| crystal | symmetry | system | functional | remark | result |
|---|---|---|---|---|---|
| La2Au4Ga3Si | C222 | indium replacing gold (site 1 of 3), substituted fraction x = 1/12 | HSE | - | density of states within about 0.4 eV of the Fermi level 0.367 states/eV per atom |
| BiSb3S6 | P21/m | - | GGA-PBEsol | - | formation energy -0.3 eV per atom |
| Ca3MgB16 | Pm | - | r²SCAN | - | energy of mixing from MgB4 and CaB4 in the Pnma structure 13.03 meV/atom |
| AgZn7Ga4 | P-3m1 | neutral Ag-on-Zn antisite (site 2 of 4), 48-atom cell | HSE | - | density of states within about 0.4 eV of the Fermi level 0.284 states/eV per atom |
| Ba4Ti3SnS12 | I4mm | - | GGA-PBEsol | - | formation energy -1.5 eV per atom |
| MnV2ZrO6 | R3 | - | HSE | doubtful | theoretical widest gap near the Fermi level 2.184 eV |
| CuSn2 | Pnma | (001) facet, 5.9 Å slab | r²SCAN | - | density of states within about 0.2 eV of the Fermi level 0.451 states/eV per atom |
| Ta5Co | C2/m | - | MACE-MPA-0 (machine-learned potential) | - | formation energy 0.0 eV per atom |
| Y3NbRu4 | P4/mmm | (110) facet, 4.6 Å slab | GGA-PBEsol | - | work function 2.9 eV |
| Pd3ZnIn2 | P4/mmm | (101) facet, 12.0 Å slab | GGA-PBEsol | - | surface energy 1.4 J/m² |
| LiSrBO3 | P21/c | gallium replacing boron, substituted fraction x = 1/4 | HSE | - | lattice constant a 6.838 Å; lattice constant b 6.651 Å; lattice constant c 8.181 Å; mean distance from the doped site to its 3 nearest neighbours 1.758 Å; change in volume per atom 7.124 % |
| PtSnTe | Pca21 | (100) surface, 6.5 Å film | r²SCAN | - | surface energy 0.7 J/m² |